DFT results

Crystal & Space group & Case & Method & Remark & Computed widest gap near the Fermi level [eV] & Computed gap between filled and empty levels [eV] & measured \\
\hline
rhombohedral BeZn$_4$Te$_5$ & R3m, #160 & bismuth at the zinc position (site 3 of 4), 1 of 16 replaced & PBEsol & doubtful: the moment doesn't fit the electron count, so bands are partly filled on this k-mesh & 0.575 & 0.000 & - \\
trigonal Cd$_4$Zn$_2$S$_5$Se & P3m1, #156 & - & r2SCAN & - & 1.128 & 1.128 & - \\
chalcopyrite CdGeAs2 & I-42d & Ag substituting for Ge, 1 in 8 & LAK & - & 0.232 & 0.000 & undoped CdGeAs2 (I-42d): band gap 0.53 eV (0 K) \\
orthorhombic TlCuHfS$_3$ & Cmcm, #63 & bismuth at the hafnium position, 1 of 6 replaced & BEEF-vdW & - & 1.154 & 0.000 & - \\